Simulation summary

formula & symmetry & case & functional & remark & result \\
\hline
Ti$_4$C$_3$O & R$\bar{3}$m & neutral missing titanium atom (VTi) (next to 6 C), 32-atom host supercell & DFT-PBEsol & - & mean density of states in a window of roughly ±0.4 eV centred on E$_F$ 0.224 states/eV per atom \\
Ga$_4$P$_3$Sb & P3m1 & neutral native phosphorus interstitial ($\mathrm{P_{i}}$), vs. pure elements, 32 atoms/cell & DFT-PBEsol & doubtful & formation enthalpy 1.91 eV \\
LuScCu2O2SeS & Imm2 & - & DFT-HSE06 & - & theoretical VBM–CBM gap 2.45 eV \\
HfPd$_5$Zn & P4/mmm & neutral native palladium interstitial ($\mathrm{Pd_{i}}$), vs. pure elements, 28 atoms/cell & DFT-PBEsol & - & formation enthalpy -0.10 eV \\
Nb$_4$BC$_7$ & P$\bar{6}$m2 & - & DFT-PBEsol & - & mean density of states in a window of roughly ±0.4 eV centred on E$_F$ 0.360 states/eV per atom; frequency of the highest optical mode at Γ in the computed cell 1105 1/cm \\
Nb$_2$RuCo$_3$ & P6$_3$/mmc & - & DFT-r2SCAN & - & theoretical VBM–CBM gap 0.00 eV \\
Rb2LiAlH6 & Fm-3m & (110) surface, 8.4 Å film & DFT-HSE06 & - & film thickness t from the outermost nuclear positions 8.023 Å; closest atom–atom distance 1.666 Å \\
MnCo$_2$Al & Fm$\bar{3}$m & rhodium replacing cobalt (RhCo), 1/16 substitution & DFT-PBEsol & - & mean density of states in a window of roughly ±0.4 eV centred on E$_F$ 0.688 states/eV per atom; spin polarization near E$_F$ 68.51 %; total magnetization of the cell 32.09 μB; largest local spin magnetic moment μ$_{spin}$ 2.645 μB \\
Zr$_4$C$_2$SbS & P$\bar{6}$m2 & - & PET-OMat-S (machine-learned potential) & - & isotropic shear modulus μ (Hill approximation) 84.10 GPa; polycrystalline Young's modulus (Hill) 210.6 GPa; C11 238.6 GPa; C12 87.51 GPa; C13 94.75 GPa; C33 243.1 GPa \\
Mn$_6$GaGe & P$\bar{6}$m2 & nickel replacing manganese (NiMn) (site 2 of 2), 1/18 substitution & DFT-r2SCAN & doubtful: the cells may be in different spin or electronic states, so their differences needn't come from the stated change & ΔE$_{sub}$ 0.62 eV \\
AlMg2SbO6 & R3 & - & DFT-PBEsol & - & C33 312.7 GPa; C44 107.4 GPa; frequency of the highest optical mode at Γ in the computed cell 718.8 1/cm; ν$_{VRH}$ 0.257; v$_L$ (polycrystal) 8.255 km s⁻¹; speed of sound (shear waves, polycrystal) 4.721 km s⁻¹ \\
Ti5Ni4P4 & P-1 & neutral Ti vacancy (4-fold site), 26-atom cell, from the pure elements & BEEF-vdW & doubtful: it includes the strain energy of another functional's geometry & formation enthalpy 3.06 eV \\
Hg$_3$Zn$_2$Se$_5$ & Cm & bismuth replacing mercury (BiHg) (site 2 of 3), 1/9 substitution & MS-B86bl & doubtful: it includes the strain energy of another functional's geometry & ΔE$_{sub}$ 0.79 eV \\
CaScCu$_2$Ge$_2$ & P$\bar{3}$m1 & (11$\bar{2}$0)-oriented surface, slab thickness = 6.3 Å & DFT (LDA) & - & mean density of states in a window of roughly ±0.2 eV centred on E$_F$ 0.717 states/eV per atom \\
CuIn2Bi2 & C2/c & - & DFT-PBEsol & doubtful & mean density of states in a window of roughly ±0.4 eV centred on E$_F$ 0.382 states/eV per atom \\
Zr$_8$Zn$_7$Cu & I4/mmm & near configuration & DFT-r2SCAN & doubtful & defect–defect interaction energy (negative if attractive) 0.050 eV \\